hydroxylated wurtzite ZnO(0001), with 5.6 bridging OH per nm², surface Zn atom (bonded to 4 O; 1.4 Å below the adsorbate-free surface's top heavy atom) beside intact adsorbed ZnEt2, coverage 0.92 per nm² | r²SCAN ΔSCF on r²SCAN+rVV10 geometries (remark: its lab check passed, but had no case like this; the slab has an unscreened polarization field; at best metastable, as a reacted form is lower; a bond of the surface opens) | relaxation contribution to the Zn 2p3/2 chemical shift with respect to the substrate peak: 0.14 eV